(112̄0)-oriented rhombohedral CaPdAgZn surface (#160), 4.4 Å film by r2SCAN+SOC (remark: doubtful) → WF 3.96 eV
2H-TaSe2 (P63/mmc), O substituting for Se, 1 in 16 by HSE03 (remark: doubtful: the cells may differ in a second way, such as a distortion that only some of them made, so their differences needn't come from the stated change) → electronic density of states near the Fermi level (within about 0.4 eV) 0.511 states/eV per atom
rhombohedral Sc₃Al₂N₅ (#166), sulfur-on-nitrogen substitution (site 3 of 3), 1 in 20 by r2SCAN meta-GGA → substitutional energy 2.36 eV
Sr2NiCu (R3m) by DFT (PBEsol) → enthalpy of formation -0.05 eV atom⁻¹